First-principles data

DFT-PBEsol gives tungsten cluster (n = 4) on a bare monoclinic-phase HfO2(-111) substrate (lowest total energy among the structures sampled, no cluster-surface reaction) (remark: the same calculation in r2SCAN+rVV10 missed its lab check; rests on an intact structure that is metastable against reacting with the surface) an energy released per atom when isolated adatoms aggregate into the cluster (positive if exothermic) of 3.10 eV, a binding energy of one atom to the rest of the adsorbed cluster, relative to an isolated adatom (positive if bound) of 4.65 eV and a binding energy relative to separate adsorbed clusters of 2 and 2 atoms (positive if bound) of 4.80 eV.

r2SCAN+rVV10 predicts that the band of the Mo-Cl stretch of Cl bonded to Mo and Ru (one mode per cell) at the reacting site after the step MoOCl4 → MoOCl3* + Cl* on bare Ru(0001) (1.0 nm² cell) (remark: such values missed their lab check in r2SCAN+rVV10; the product may have lower forms) has a harmonic vibrational wavenumber ν̃ of 320 1/cm.

B3LYP-D4/C-PCM gives the first transition state in the aqueous cleavage of the Ti-N bond of Ti(OH)3-NHTi(OH)3 (a cluster model of the oxidised surface of a nitride of Ti) by NH2OH (by its O) (3 further explicit waters, etchant at 1 mol/L, a path on which the metal first binds the new group; at this point: Ti-O forms) a Ti(central)–N(leaving) bond length of 2.082 Å, an absolute value of the imaginary frequency of 54 1/cm, a length of the partially formed Ti-O bond of 3.004 Å and a bond angle between the attacking and departing groups of 74 °.

scalar-relativistic r2SCAN predicts that the isolated neutral Ir–Pb diatomic system (collision treated classically, repulsive wall only, lowest state found, as a function of relative translational energy) (remark: not checked against measurements) has a σ_m at 100 eV of 6.03 Å², a σ_m at 300 eV of 4.03 Å², a σ_m at 1000 eV of 2.38 Å² and a σ_m at 3000 eV of 1.38 Å².

r2SCAN+rVV10 gives Sc-doped antipolar orthorhombic Pbca ZrO2 with 6.25% Sc on the cation sites and 1.56% charge-compensating O vacancies on the O sites (film constrained in plane to the (111) net of the polar phase, biaxially strained by -2%, own lowest-energy orientation, alloy modeled by one Zr30Sc2O63 SQS) (remark: not checked against measurements) a calculated band gap (counting any defect levels) of 3.8 eV.

DFT (r2SCAN) gives an O atom (bonded to 2 Ga and 1 Zn; to 1 In, 2 Ga and 1 Zn without the defect; 3.99 Å from the defect) at interstitial H (charge +1; as a hydroxyl; nearest metals Ga at 2.2 Å, Ga at 2.5 Å, Ga at 2.7 Å, In at 2.8 Å and Ga at 3.3 Å) in amorphous InGaZnO_x (In/Ga/Zn molar ratio 2/2/1) (remark: such values missed their lab check; a learned potential made the glass) a ¹⁷O QCC (C_Q) of -4.64 MHz and an electric-field-gradient (EFG) asymmetry η of 0.84.

hybrid DFT (HSE06) gives the vacancy-Sn pair (V_{Si}–Sn_{Si}) in Si (charge -1, spin 1/2, about C2h symmetry, nucleus: Si with 4 Si at 2.35 to 2.36 Å, 3.9 Å from the atom with the most spin, mean of 4 alike) (remark: sensitive to the k-mesh; the isotropic part lacks core polarization) a smallest-magnitude principal value of the ²⁹Si hyperfine tensor of -5.72 MHz, a middle principal silicon-29 HFC value by magnitude of -5.91 MHz and a largest-magnitude principal component of A(²⁹Si) of -12.8 MHz.

ωB97M-V with measured sublimation enthalpies and rev-vdW-DF2's formation energy of the solid gives the reaction CoCp(CO)2(g) + 2 SiH4(g) → CoSi2(s) + CpH(g) + 2 CO(g) + 7/2 H2(g) (remark: this method missed its lab check) a reaction enthalpy at 298 K of -1.83 eV.